Calculated properties

A Zn atom (bonded to 4 O; 3.99 Å from the defect) at an O vacancy (charge +2; the missing O was bonded to 1 In and 3 Zn; nearest metals Zn at 2.0 Å, Zn at 2.3 Å, In at 2.6 Å, Zn at 2.7 Å and Zn at 3.3 Å) in amorphous ternary oxide containing indium and zinc in a mole ratio of 1 to 3 was studied in LAK on r²SCAN geometries (remark: such values missed their lab check; a learned potential made the glass), where its C_Q (e²qQ/h) of ⁶⁷Zn equals 21.3 MHz.

Within RPBE//rev-vdW-DF2, the reaction CF3C(O)2CHC(CF3)O* → hfac* + O* on Cu(111) (hfac: hexafluoroacetylacetonate) is found to have a forward barrier Ea,fwd, referenced to the adsorbed reactant of 0.27 eV.

Al at the Zr position (Al_Zr) in ordered Hf0.5Zr0.5O2 [#7] (polar orthorhombic phase, Hf and Zr in alternate (001) planes, charge 0, spin 1/2, about C1 symmetry, nucleus: Hf with 7 O at 2.01 to 2.35 Å, 2.35 Å from the atom with the most spin) was studied in hybrid DFT (HSE06) (remark: a lower, rearranged state exists), where its site spin magnetisation (Voronoi-cell integration) equals -0.007 electrons and its Nd↑ − Nd↓ in the atom's PAW sphere equals -0.006 electrons.

the aqueous reaction H2O + H16Si10 (SMILES [SiH2]1[SiH]2[SiH2][SiH]3[SiH2][SiH]1[SiH2][SiH]([SiH2]2)[SiH2]3) → H16OSi10 (SMILES O[SiH]1[SiH]2[SiH2][SiH]3[SiH2][SiH]([SiH2]2)[SiH2][SiH]1[SiH2]3) + H2 (pure water as a continuum only, non-dissociated solutes at 1 mol/L) was studied in ωB97M-V/SMD//B3LYP-D4 (remark: checked against only a few measurements), where its ΔG at 25 °C equals -44.1 kJ mol⁻¹ and its change in electronic energy on reaction equals -32.3 kJ mol⁻¹.

Within DFT (r2SCAN), an O atom (bonded to 2 In and 2 Ga; 3.92 Å from the defect) at an O vacancy holding one H (charge -1; as H on metal; the missing O was bonded to 3 In and 1 Zn; nearest metals Ga at 1.6 Å, In at 1.7 Å, In at 2.4 Å, Zn at 3.0 Å and In at 3.6 Å) in amorphous 2:1:1 indium-gallium-zinc oxide (remark: such values missed their lab check; a learned potential made the glass; metals trap two of the electrons, and in HSE06 such forms are almost never as stable as charge +1) is found to have a ¹⁷O C_Q of -2.61 MHz and an electric-field-gradient (EFG) asymmetry η of 0.53.

Within RPBE, Cl substituting for Co at the Σ9 (221)[1-10] symmetric tilt grain boundary in fluorite CoSi2 (0.79 solute atoms per nm²) (remark: not checked against measurements) is found to have a segregation energy from the same sort of site in bulk CoSi2 (negative if bound) at the most stable site of -0.21 eV.

Within RPBE//rev-vdW-DF2, Rh(CH3CH(CH2)CH3)F2 adsorbed on Al/Rh-terminated RhAl(110) (remark: the same calculation in rev-vdW-DF2 missed its lab check) is found to have an E_form using solid Rh and CH4, HF and H2 gases as references of 3.18 eV.

An O atom (bonded to H and C, and to Al of the surface; donating an H bond to O) of intact adsorbed hexafluoroacetylacetone (enol) on clean NiAl(110) (surface concentration Γ = 1.08 nm⁻²) was studied in r²SCAN ΔSCF on r²SCAN+rVV10 geometries (remark: its lab check passed, but had no case like this), where its O 1s core-level binding energy relative to EF (calibrated against one experimental peak) equals 533.18 eV.